Task: estimate the ωB97M-V/SMD//B3LYP-D4 result for the transition state in the aqueous oxidation of the Si-H bond of Si(GeH3)3-H (a cluster model of SiGe) by H2O2 with HF (3 further explicit waters, etchant at 1 mol/L, its parts already together, one-step oxidation; at this point: Si-O forms, H-O forms, Si-H breaks, O-O breaks and 4 H transfers).
Answer: Si-H Wiberg bond order (bond to the leaving group) 0.72, intrinsic atomic orbital charge on the central Si 0.43 e, intrinsic atomic orbital charge on the leaving H -0.10 e and Si-O Wiberg bond order (forming bond) 0.39

Task: estimate the r2SCAN+rVV10 on r2SCAN geometries result for the recoil ejection of HfCl from the surface of rearranged form of bare monoclinic HfO2(001), then modified (O replaced by 2 Cl: 5.7 per nm²) (kick along the outward normal to the group HfCl as a whole, which has 2 Hf-O and 3 Hf-Cl bonds to the surface and whose Hf lies 2.26 Å below the highest atom, 1.06 nm² cell at 0 K) (remark: not checked against measurements).
Answer: frozen-atom removal energy (to take neutral HfCl far away with every atom frozen) 17.94 eV

Task: estimate the optB88-vdW//rev-vdW-DF2 result for the reaction Ti(CH3)Cl3* → TiCl3* + CH3* on Al-terminated γ-TiAl(110) precovered with 6.6 C2H5 per nm² (1.37 nm² cell) (remark: the same calculation in rev-vdW-DF2 missed its lab check on clean surfaces' barriers; the barrier may be far too high, as the path may not begin at the reactant's lowest pose; the surface itself rearranges; the layer rearranges into a higher form than its reference, and a lower one may exist; may include a further rebuilding of the surface).
Answer: energy of the transition state relative to the gas-phase reactant 2.58 eV

Task: estimate the DFT (r2SCAN) result for a Zn atom (bonded to 4 O; 2.52 Å from the defect) at an O vacancy holding one H (charge -1; as H on metal; the missing O was bonded to 2 Ga and 1 Zn; nearest metals Ga at 1.7 Å, Zn at 1.9 Å, Ga at 2.5 Å, Zn at 3.2 Å and Ga at 3.3 Å) in a-InGaZnO (In:Ga:Zn = 1:3:6) (remark: such values missed their lab check; a learned potential made the glass; it may ionize in a larger cell; metals trap two of the electrons, and in HSE06 such forms are almost never as stable as charge +1; the sign means little, as η is near 1).
Answer: quadrupole coupling C_Q of ⁶⁷Zn -34.0 MHz and field-gradient asymmetry η 1

Task: estimate the DFT (r2SCAN) result for an O atom (neighbours Zn at 1.91 Å (which has 3 O), Zn at 2.07 Å (4 O), Zn at 2.14 Å (4 O), In at 2.14 Å (5 O); 2.35 Å from the defect) at an O vacancy (charge +2; the missing O was bonded to 1 In and 3 Zn; nearest metals Zn at 1.7 Å, Zn at 1.9 Å, Zn at 2.5 Å, In at 2.7 Å and Zn at 3.3 Å) in a-In-Zn-O (cation ratio In:Zn = 1:5) (remark: not checked against measurements; a learned potential made the glass; includes a lasting rearrangement of the glass; without the cell's charged background, about 0.2 eV higher per unit of positive charge; with the core hole its sign may differ).
Answer: initial-state O 1s binding-energy shift (relative to its element's mean in the defect-free film) 0.86 eV and initial-state O 1s binding-energy shift (relative to the same atom without the defect) 1.02 eV

Q: What does rev-vdW-DF2 give for an ordered monolayer of the alkyne C20H38 (R-C≡CH → RCC* + ½ H2, R = octadecyl) on clean Co(0001) (molecules packed at 3.81 per nm², 1 to a cell) (remark: this kind of calculation missed its lab check; such tilts were far too large)?
A: The tilt of the tails from the surface normal is 47 degrees.

Q: What does ωB97X-D3(BJ) give for the transition state of the gas-phase oxygen transfer Ru(CH3)Cp(CO) + N2O → RuO(CH3)Cp(CO) + N2 (on the singlet potential energy surface) (remark: spin-contaminated)?
A: The magnitude of the imaginary frequency is 1029 cm-1, the Ru-N distance (shorter additional bond between the two reactants) is 2.90 Å, the Ru-N Mayer bond order (shorter additional bond between the two reactants) is 0.13, the Ru-N distance (longer additional bond between the two reactants) is 3.55 Å, the Ru-N Mayer bond order (longer additional bond between the two reactants) is 0.12 and the total Hirshfeld charge on the first reactant's atoms is 0.18 e.

Task: estimate the LAK on r2SCAN geometries result for a Zn atom (bonded to 3 O; 3.44 Å from the defect) at an O vacancy (charge 0; the missing O was bonded to 1 Ga and 3 Zn; nearest metals Zn at 1.5 Å, Ga at 1.7 Å, Zn at 2.2 Å, Zn at 2.2 Å and Zn at 3.3 Å) in a-Ga-Zn-O (cation ratio Ga:Zn = 1:2) (remark: such values missed their lab check; a learned potential made the glass).
Answer: quadrupole coupling C_Q of ⁶⁷Zn 53.2 MHz